compound & case & method & length of the Ru-F bond being cleaved [Å] & Mayer bond order (MBO) of the Ru–F bond being broken & length of the H-Si bond being cleaved [Å] & Mayer bond order (MBO) of the H–Si bond being broken & distance between the Ru and Si atoms of the bond being made [Å] & Mayer bond order of the developing ruthenium–silicon bond \\
\hline
saddle point for the gas-phase RuOF$_{4}$ + SiHCl$_{3}$ → RuO(SiCl$_{3}$)F$_{3}$ + HF silylation reaction & singlet PES & ωB97X-D3(BJ) & 2.01 & 0.54 & 1.72 & 0.35 & 2.77 & 0.45 \\